compound, symmetry, system, method, remark, result
C15 Fe2Yb, Fd-3m, "neutral iron on the ytterbium site, 24-atom supercell", DFT (r2SCAN), 4f moments left out, density of states within about 0.4 eV of the Fermi level 1.010 states/eV per atom; spin polarisation near the Fermi level -64.13 %; net spin moment of the cell 39.1 μB; largest spin moment on one atom 3.056 μB
monoclinic ordered Hf0.6Zr0.4Se2, C2/m, -, rVV10, -, volume 25.9 Å³ per atom
tetragonal CuZrGeAs, P4/nmm, "silver substitutional on copper, 1 in every 8 substituted", hybrid DFT (HSE06), -, density of states within about 0.4 eV of the Fermi level 0.128 states/eV per atom
monoclinic InTeS, P21/c, "(010) facet, 10.4 Å thick layer", PBEsol+D3(BJ), -, electron affinity 4.69 eV
trigonal CrMgRbF6, P312, "potassium substitutional on rubidium, doped with 25% potassium", PBEsol+DMFT, -, largest lasting moment of a d shell in the paramagnet 2.931 μB; largest instantaneous moment of a d shell 3.012 μB
cubic NiGe2, Fm-3m, "(311) facet, 8.5 Å thick layer", DFT (r2SCAN), -, density of states within about 0.2 eV of the Fermi level 0.386 states/eV per atom
Sc2Ga4AlInO12, C2, -, MACE-MPA-0 (machine-learned potential), -, formation energy -2.52 eV per atom
beta-Hf, -, -, SevenNet-0 (machine-learned potential), -, elastic constant C11 82.46 GPa; elastic constant C12 90.91 GPa; elastic constant C44 -0.07 GPa
hexagonal VNb2TaN4, P-6m2, "tungsten substitutional on vanadium, 1 in every 4 substituted", r2SCAN+rVV10, -, density of states within about 0.4 eV of the Fermi level 0.109 states/eV per atom
monoclinic CoTaTe2, P21/c, -, r2SCAN+rVV10, -, calculated band gap 0.00 eV
orthorhombic La5Si2Te, Fmmm, "neutral lanthanum vacancy defect (3-fold site), 32-atom supercell", DFT-PBEsol, -, density of states within about 0.4 eV of the Fermi level 1.052 states/eV per atom
MgCN2, I-42d, "(110) surface, 12.6 Å film", hybrid DFT (HSE06), "doubtful: the cells may differ in a second way, such as a distortion that only some of them made, so their differences needn't come from the stated change", calculated band gap 5.35 eV
tetragonal ordered Ge0.4Si0.6, I41, "neutral interstitial lithium atom, 40-atom cell, Ge-rich growth conditions", PET-OMAD-S (machine-learned potential), -, formation energy -0.03 eV
cubic ordered Mg0.75Hg0.25Te, P-43m, -, mBEEF, -, volume 34.0 Å³ per atom
monoclinic Au6RuHf2, C2/m, "(100) facet, 12.0 Å thick layer", PET-OMat-S (machine-learned potential), -, surface energy 1.12 J/m²
tetragonal GaPdNb, I4mm, "(110) facet, 12.3 Å thick layer", optB86b-vdW, doubtful: it includes the strain energy of another functional's geometry, surface energy 1.97 J/m²
rhombohedral GaYO3, R-3c, -, SCAN+rVV10, -, electron effective mass 0.52 electron masses
orthorhombic CaBaSi, Pnma, "(010) facet, 7.5 Å thick layer", DFT (r2SCAN), -, surface energy 0.74 J/m²
Ni7As2Te, I4/mmm, -, BEEF-vdW, -, calculated band gap 0.00 eV
monoclinic CuAsF5, C2/c, "sheet, 1L", DFT (LDA), not the ground state, magnetic moment 0.00 μB per atom
tetragonal CoRuLaB2, I-4m2, "neutral lanthanum vacancy defect, 25-atom supercell", rSCAN, -, density of states within about 0.4 eV of the Fermi level 0.474 states/eV per atom
tetragonal AgCrY2C, P4/mmm, "indium substitutional on silver, 1 in every 6 substituted", r2SCAN+rVV10, -, density of states within about 0.4 eV of the Fermi level 0.372 states/eV per atom; spin polarisation near the Fermi level -2.55 %; net spin moment of the cell 15.38 μB; largest spin moment on one atom 2.582 μB
Y3As2Bi, P-3m1, "(10-10) surface, 14.3 Å film", MGGAC, -, density of states within about 0.2 eV of the Fermi level 0.161 states/eV per atom
hexagonal Ti4C3Bi, P63/mmc, -, DFT-PBEsol, -, elastic constant C33 277.7 GPa; elastic constant C44 75.33 GPa; Poisson's ratio (Hill average) 0.264
monoclinic Cu2SiTe3, Cc, "(010) facet, 18.7 Å thick layer", HISS, -, ionization energy 5.57 eV
trigonal Sn6CuAu2Ni3, P-3m1, "(10-10) facet, 10.6 Å thick layer", SG4, -, density of states within about 0.2 eV of the Fermi level 0.543 states/eV per atom
monoclinic Gd2Ge2O7, C2/m, "(110) facet, 5.5 Å thick layer", hybrid DFT (HSE06), -, electron affinity 2.54 eV
tetragonal Ac2MgO4, I4/mmm, "neutral oxygen vacancy defect (next to 2 Mg), pure-element reservoirs, 35-atom supercell", DFT (r2SCAN), -, formation energy 6.59 eV
orthorhombic ordered Cd0.75Hg0.25Se, Pmc21, -, hybrid DFT (HSE06), -, lattice constant a 8.705 Å; lattice constant b 7.537 Å; lattice constant c 7.105 Å
Ba2Ca3Ag2, C2/m, "(110) surface, 8.4 Å film", DFT (r2SCAN), -, mean distance to the nearest neighbour 3.160 Å; distance between the film's outermost nuclei 6.673 Å; shortest distance between two atoms 3.073 Å
tetragonal In2AgSc3, P4/mmm, "(110) facet, 4.7 Å thick layer", hybrid DFT (HSE06), doubtful: it includes the strain energy of another functional's geometry, surface energy 1.13 J/m²
orthorhombic Ni7PdFe4, Cmmm, -, hybrid DFT (HSE06), -, calculated band gap 0.00 eV